Calculated properties

Task: estimate the evGW0 result for Ba3ZnO4 (R-3c).
Answer: calculated band gap 4.11 eV

Task: estimate the DFT-PBEsol result for 2H-CuAlO2 (P63/mmc).
Answer: formation energy -2.11 eV/atom

Task: estimate the DFT-r2SCAN result for the (11-1) surface of Pt3Ga2Si4 (C2/m).
Answer: work function 4.87 eV

Task: estimate the DFT-r2SCAN result for Cs3Sc7Zr3S15 (Cm).
Answer: shear modulus 22 GPa and Young's modulus 57 GPa

Q: What does DFT-r2SCAN give for LiCo6Ni4 (P-3m1) (remark: the magnetic order is undecided)?
A: The largest atomic moment is 1.91 μB, the magnetisation is 1.30 T, the size of the spin polarisation at Fermi level is 61 % and the lead of parallel spins over the best other order is 1 meV per magnetic atom.

Q: What does DFT-r2SCAN give for KW5ReAsTe7 (Pm)?
A: The formation energy is -0.14 eV/atom.

Task: estimate the DFT-PBEsol result for ScPdB3 (P-6m2).
Answer: bulk modulus 207 GPa

Q: What does DFT-r2SCAN give for Ti4Co7Si4 (P-4m2) (remark: another defect is cheaper)?
A: The energy of the cheapest swap of two unlike atoms is 2.44 eV.

Task: estimate the DFT-r2SCAN result for In2(CN2)3 (R-3c).
Answer: calculated band gap 2.62 eV

Task: estimate the r2SCAN+rVV10 result for Al3SbI6 (Cm).
Answer: density 4.21 g/cm³, energy above competing phases 38 meV/atom and cohesive energy 2.87 eV/atom

Q: What does DFT (LDA) give for the SrCa2Cu2ZnSi3(334) surface (Cmcm)?
A: The work function is 3.91 eV.

Task: estimate the DFT-r2SCAN result for MoCoGe (F-43m).
Answer: formation energy 0.01 eV/atom